Computed values

Mo-substitutional Sb in freestanding ML 2H-MoS2 by dielectric-dependent range-separated hybrid r²SCAN → stable charge state, max. 1 e, minimum stable charge state -1 e
cristobalite-like GeSe2 (I-42d), interstitial H by r²SCAN+rVV10 with HSE06 band edges (remark: not checked against measurements) → most positive stable charge 1 e, lowest thermodynamically stable charge state -1 e
ZrHfO4 (P2_1), copper-on-hafnium substitution (Cu_Hf), an ordered alloy by r²SCAN with HSE06 band edges (remark: a further charge may be stable; the carriers may be the host's own; a charge may not be stable; this method missed its lab check) → most positive stable charge 3 e
2H-WS2, germanium-on-sulfur substitution (Ge_S) by r²SCAN+rVV10 with HSE06 band edges → most positive stable charge 0.00 e, lowest thermodynamically stable charge state -2 e
HfO2 (Pca2_1), phosphorus-on-oxygen substitution (P_O), on the 4a site with 3 Hf + 1 O neighbours at a mean 2.21 Å by HSE06 (remark: a further charge may be stable; not checked against measurements) → most positive stable charge 7 e, lowest thermodynamically stable charge state -1 e
Al7InN8 (Cm), silicon-on-indium substitution (Si_In), an ordered alloy by DD-RSH-CAM (remark: this method missed its lab check) → most positive stable charge 1 e, lowest thermodynamically stable charge state 0.00 e
zinc-blende SiC, titanium-on-carbon substitution (Ti_C) by DD-RSH-CAM (remark: a charge may not be stable; this method missed its lab check) → most positive stable charge 3 e
alpha-AlF3, chromium-on-aluminum substitution (Cr_Al) by HSE06 (remark: this method missed its lab check) → most positive stable charge 1 e, lowest thermodynamically stable charge state -1 e
hexagonal CdSe, fluorine interstitial (F_i) by HSE06 (remark: a lower state may be missing; this method missed its lab check) → most positive stable charge 1 e, lowest thermodynamically stable charge state -1 e
cubic Dy2O3, chlorine interstitial (Cl_i) by HSE06 (remark: a lower state may be missing; this method missed its lab check) → most positive stable charge 1 e
InN, copper interstitial (Cu_i) by HSE06 (remark: a lower state may be missing; this method missed its lab check) → most positive stable charge 1 e, lowest thermodynamically stable charge state 0.00 e
cubic BN, chlorine interstitial (Cl_i) by DD-RSH-CAM (remark: a lower state may be missing; a further charge may be stable; this method missed its lab check) → most positive stable charge 1 e, lowest thermodynamically stable charge state -1 e